First-principles data

Formula	Space group	Functional	Theoretical largest gap near E_F [eV]	Theoretical gap between the highest occupied and lowest unoccupied levels [eV]
ordered Ge0.25Si0.75	C2/m, No. 12	GFN1-xTB (tight binding)	0.375	0.375